Calculated properties

Crystal & Case & Theory & Remark & Initial-state ΔBE(O 1s), avg. of the 3 atoms bonded to 3 In + 1 Zn vs. avg. of all O [eV] & Initial-state O 1s core-level shift (CLS) from the mean binding energy of all O sites, averaged over the 4 with 4 In nearest neighbours [eV] & Initial-state ΔBE(O 1s), avg. of the 5 atoms bonded to 1 In + 2 Ga vs. avg. of all O [eV] & Average initial-state O 1s XPS chemical shift from the overall mean binding energy for the 4 atoms coordinated to 1 In, 2 Ga and 1 Zn [eV] & Average initial-state O 1s XPS chemical shift from the overall mean binding energy for the 11 atoms coordinated to 1 In, 1 Ga and 1 Zn [eV] & Average initial-state O 1s XPS chemical shift from the overall mean binding energy for the 8 atoms coordinated to 1 In, 1 Ga and 2 Zn [eV] \\
\hline
InGaZnO$_4$ (amorphous, low density, 5.24 g/cm³) & 96 O atoms, sample 2, generated by quenching, no defect introduced & DFT-r2SCAN & not checked against measurements; a learned potential made the glass & -0.24 & -0.13 & 0.01 & 0.32 & -0.24 & 0.14 \\